| compound | symmetry | theory | RPA underestimation of the cohesive energy [eV/atom] |
|---|---|---|---|
| CCl2F2 | No. 43 | derived from diffusion Monte Carlo on cohesion (with LDA's fixed nodes) and from the RPA on formation and cohesion (on r²SCAN's orbitals) | 0.25 |